First-principles data

crystal; case; functional; Ge–Ge distance for the bond formed in the reaction, in the product [angstrom]; new Ge-H bond length in the product [angstrom]
H-passivated Ge(111); "reaction GeH4(g) + H* → GeH3* + H2(g) (exchange with a surface group; the molecule's Ge atom gives one of its own H atoms to the leaving group, and takes the surface's) at a surface Ge atom, slab model with a 1.25 nm² lateral cell"; r2SCAN+rVV10; 2.43; 1.53